Calculated properties

When AuZn$_{15}$ (P$\bar{6}$m2) is calculated with r2SCAN, the interband ε2 (0.5 eV) is 181, the interband ε2 (0.75 eV) is 44, the interband ε2 (1 eV) is 20, the interband ε2 (1.25 eV) is 23, the interband ε2 (1.5 eV) is 52 and the interband ε2 (2 eV) is 46.
We ran r2SCAN on Y$_5$AgS$_4$ (C2/m) and found that its interband ε2 (0.5 eV) is 45, its interband ε2 (0.75 eV) is 32, its interband ε2 (1 eV) is 35, its interband ε2 (1.25 eV) is 24, its interband ε2 (1.5 eV) is 18 and its interband ε2 (2 eV) is 9.6.
We ran r2SCAN on Ta$_2$Co$_2$Rh (P4/mbm) and found that its interband ε2 (0.5 eV) is 71, its interband ε2 (0.75 eV) is 46, its interband ε2 (1 eV) is 32, its interband ε2 (1.25 eV) is 30, its interband ε2 (1.5 eV) is 31 and its interband ε2 (2 eV) is 23.
We ran r2SCAN on Ti$_2$VIr (P4/mmm) and found that its interband ε2 (3 eV) is 20 and its interband ε2 (5 eV) is 12.